{"formula": "In₂Ga₂N₃As", "sg": "Pm, no. 6", "xc": "r²SCAN", "remark": "doubtful: a label or description may not fit the structure that was computed", "a [Å]": 6.249, "length of lattice vector c [Å]": 7.110}
{"formula": "Cr₂TaMoC₄", "sg": "Cm, no. 8", "xc": "TM", "remark": "doubtful: it includes the strain energy of another functional's geometry", "formation energy from the elements [eV atom⁻¹]": -0.08}